compound	symmetry	theory	volume [Å³ per atom]
RbErTe2	R-3m	MACE-MPA-0 (machine-learned potential)	37.5